Formula & Case & Functional & Remark & Te 3d XPS chemical shift vs. Te on the As site (q = +1) [eV] & Initial-state term of ΔE$_B$(Te 3d) (reference: Te on the As site, defect charge +1) [eV] & Final-state component of the Te 3d CLS (vs. Te_As with q = +1) [eV] \\
\hline
cubic GaAs & Be incorporated on the Ga sublattice adjacent to Te incorporated on the As sublattice, charge 0, atom: Te with 1 Be at 2.51 Å and 3 Ga at 2.67 Å, part of the defect & r2SCAN ΔSCF & such values missed their lab check, which had only other elements; one k-point can split like atoms by about 0.3 eV & -0.34 & -0.38 & 0.04 \\